Simulation summary

r2SCAN gives V_O + H near the interface of a-SiO₂ on a-InGaZnO₄ (6.4 Å into the amorphous InGaZnO4 from interface 1) (remark: one site in one model; one charge is only metastable; the glass itself may hold the carrier; the passivant doesn't stay bonded at the defect; includes a wider rearrangement of the stack; an unsure charge correction; the same calculation in HSE06 missed its lab check) a transition level above valence band of amorphous InGaZnO4 (+3/+1) of 2.06 eV.